[r2SCAN on HSE06 geometries] monoclinic HfO2 in P21/c, Al on Hf's site, charge 0, spin 1/2, about C1 symmetry, nucleus: O with 1 Al at 1.85 Å and 2 Hf at 2.03 to 2.13 Å, 2.65 Å from the atom with the most spin (remark: a lower, rearranged state exists): ¹⁷O quadrupolar coupling constant C_Q = -0.86 MHz, spin-up minus spin-down electron count in the atom's Voronoi cell = 0.056 electrons
[r2SCAN on HSE06 geometries] low quartz (silicon dioxide), silicon-site scandium, charge +1, spin 1, about C1 symmetry, nucleus: O with 1 Si at 1.60 Å and 1 Sc at 1.90 Å, 2.75 Å from the atom with the most spin (remark: a lower, rearranged state exists): ¹⁷O quadrupolar coupling constant C_Q = -2.15 MHz, spin-up minus spin-down electron count in the atom's Voronoi cell = 0.053 electrons